Calculated properties

With HSE06, we obtain for a (11-20) film of BiSnNi (thickness ≈ 8 Å, indices referred to the ordered cell, Sb substituted for the outermost Sn) (remark: doubtful) an average DOS within approximately ±0.2 eV of the Fermi level of 0.324 states/eV per atom.
Calculations on the (10-10) facet of trigonal Ti2TaC3 (P-3m1, No. 164) (10.7 Å slab) with r2SCAN yield an average DOS within approximately ±0.2 eV of the Fermi level of 0.255 states/eV per atom.